crystal; method; result
CuGaO2(01-12)/Xe(100) interface; r2SCAN+rVV10 with HSE06 band edges; "barrier height for holes going from CuGaO2 to Xe 2.62 eV; barrier height for electrons going from Xe to CuGaO2 -1.91 eV"
Fd-3m Si(111) on P63/mmc InGaO3(0001); r2SCAN+rVV10 with HSE06 band edges; "barrier height for holes going from Si to InGaO3 2.95 eV; barrier height for electrons going from InGaO3 to Si 0.766 eV"
ZnF2(100)/SrTiO3(110) interface; r2SCAN+rVV10 with HSE06 band edges; "barrier height for holes going from ZnF2 to SrTiO3 -1.89 eV; barrier height for electrons going from SrTiO3 to ZnF2 0.930 eV"
cubic HfO2(111)/Ca2ZnN2(001) interface; r2SCAN+rVV10 with HSE06 band edges; "barrier height for holes going from HfO2 to Ca2ZnN2 -4.60 eV; barrier height for electrons going from Ca2ZnN2 to HfO2 -0.769 eV"
KTaO3(110)/YPtSb(110) interface; r2SCAN+rVV10 with HSE06 band edges; "barrier height for holes going from KTaO3 to YPtSb -3.84 eV; barrier height for electrons going from YPtSb to KTaO3 -1.05 eV"
monoclinic HfZrO4(10-2) [ferroelectric hafnia (210)]/YTaO4(001) interface; r2SCAN+rVV10 with HSE06 band edges; "barrier height for holes going from HfZrO4 to YTaO4 1.16 eV; barrier height for electrons going from YTaO4 to HfZrO4 1.25 eV"
rhombohedral Ga2O3(0001)/hexagonal BN(0001) interface; r2SCAN+rVV10 with HSE06 band edges; "barrier height for holes going from Ga2O3 to BN -0.0544 eV; barrier height for electrons going from BN to Ga2O3 -0.937 eV"
FeP2(101)/Au2O3(110) interface; r2SCAN+rVV10 with HSE06 band edges; "barrier height for holes going from FeP2 to Au2O3 0.385 eV; barrier height for electrons going from Au2O3 to FeP2 -0.502 eV"
Ima2 Ba2In2O5(100) on F-43m InAs(100); r2SCAN+rVV10 with HSE06 band edges; "barrier height for holes going from Ba2In2O5 to InAs -0.606 eV; barrier height for electrons going from InAs to Ba2In2O5 1.28 eV"
InBr(110)/Si(110) interface, fit 2; r2SCAN+rVV10 with HSE06 band edges; "barrier height for holes going from InBr to Si -0.0627 eV; barrier height for electrons going from Si to InBr 0.128 eV"
MgSe(100)/Li2Te(110) interface, fit 3; r2SCAN+rVV10 with HSE06 band edges; "barrier height for holes going from MgSe to Li2Te 0.0374 eV; barrier height for electrons going from Li2Te to MgSe -0.345 eV"
R-3c Cr2O3(0001) on F-43m CdS(111)A; r2SCAN+rVV10 with HSE06 band edges; "barrier height for holes going from Cr2O3 to CdS -0.266 eV; barrier height for electrons going from CdS to Cr2O3 2.17 eV"